{"compound": "AlTl3In3As7", "space_group": "#160", "method": "GGA-PBEsol", "density [g/cm3]": 6.340, "average nearest-neighbour interatomic distance [Å]": 2.613, "unit-cell edge length a [Å]": 4.305, "lattice parameter c [Å]": 73.87, "mean bond length between the Tl site and its 4 nearest neighbours [Å]": 2.670}
{"compound": "Al2CuPtAg2", "space_group": "#5", "method": "r²SCAN", "remark": "doubtful: the cells may differ in a second way, such as a distortion that only some of them made, so their differences needn't come from the stated change", "density [g/cm3]": 9.496}
{"compound": "BiYK2Se4", "space_group": "#10", "method": "r²SCAN", "density [g/cm3]": 4.814, "average nearest-neighbour interatomic distance [Å]": 3.007, "unit-cell edge length a [Å]": 7.383, "cell parameter along the b axis [Å]": 4.239, "lattice parameter c [Å]": 8.006, "lattice parameter β (conventional cell) [deg]": 107.7}
{"compound": "WSi2C3", "space_group": "#186", "method": "r²SCAN", "density [g/cm3]": 6.831, "average nearest-neighbour interatomic distance [Å]": 1.910, "unit-cell edge length a [Å]": 3.092, "lattice parameter c [Å]": 16.21, "mean bond length between the W site and its 4 nearest neighbours [Å]": 2.049}
{"compound": "Ir2Nb3V3", "space_group": "#155", "method": "r²SCAN", "density [g/cm3]": 11.06, "average nearest-neighbour interatomic distance [Å]": 2.546, "unit-cell edge length a [Å]": 7.019, "lattice parameter c [Å]": 8.614, "mean bond length between the V site and its 14 nearest neighbours [Å]": 2.880}
{"compound": "LiNi4Sb", "space_group": "#12", "method": "r²SCAN", "density [g/cm3]": 8.368, "average nearest-neighbour interatomic distance [Å]": 2.498, "unit-cell edge length a [Å]": 3.756, "cell parameter along the b axis [Å]": 10.25, "lattice parameter c [Å]": 3.746, "lattice parameter β (conventional cell) [deg]": 90.02}
{"compound": "ordered Zn0.5Cd0.5AlGaO4", "space_group": "#12", "method": "HSE", "density [g/cm3]": 5.687, "average nearest-neighbour interatomic distance [Å]": 1.878, "unit-cell edge length a [Å]": 10.12, "cell parameter along the b axis [Å]": 5.983, "lattice parameter c [Å]": 5.827, "lattice parameter β (conventional cell) [deg]": 124.3}
{"compound": "Ti2Mo2GeSi", "space_group": "P4mm", "method": "r²SCAN", "density [g/cm3]": 6.849, "average nearest-neighbour interatomic distance [Å]": 2.577, "unit-cell edge length a [Å]": 3.660, "lattice parameter c [Å]": 7.028, "mean bond length between the Mo site and its 8 nearest neighbours [Å]": 2.634}